[r²SCAN+D3(BJ)-ATM] BaBi2B2O7 (R32): formation energy from the elements = -2.18 eV atom⁻¹
[vdW-DF3-opt2] trigonal In4Al2As3P3 (P3m1) (remark: doubtful: it includes the strain energy of another functional's geometry): formation energy from the elements = -0.29 eV atom⁻¹
[HSE06] tetragonal EuCa3Zn2 (P4mm): formation energy from the elements = -0.14 eV atom⁻¹
[N12] orthorhombic Rh3Ag (Cmmm): formation energy from the elements = 0.24 eV atom⁻¹
[HSE06] Hf2GaBi3 (P-4m2): formation energy from the elements = -0.25 eV atom⁻¹
[rev-vdW-DF2] NbVRe2 (Fm-3m): formation energy from the elements = -0.25 eV atom⁻¹
[SCAN] Y2SbTe (R-3m): formation energy from the elements = -1.44 eV atom⁻¹
[r2SCAN] trigonal HfW2SiC4 (P3m1): formation energy from the elements = 0.16 eV atom⁻¹
[r2SCAN] tetragonal CaMgSi2Al (I-4m2): formation energy from the elements = -0.29 eV atom⁻¹
[r2SCAN] tetragonal CsRbCdZrO4 (I-4): formation energy from the elements = -2.23 eV atom⁻¹
[PBEsol] Ta4GeSi (I422): formation energy from the elements = -0.46 eV atom⁻¹
[MS0] triclinic ordered Hf0.75Ti0.25Se2 (P1): formation energy from the elements = -1.18 eV atom⁻¹